Calculated properties

## TaZrLaO6 (space group P-31c)
DFT-r2SCAN results
ρ_calc: 6.488 g cm⁻³
average nearest-neighbor distance: 2.056 Å
a-axis lattice constant: 5.419 Å
unit-cell parameter c: 10.21 Å
average of the 6 shortest interatomic distances from the Zr site: 2.095 Å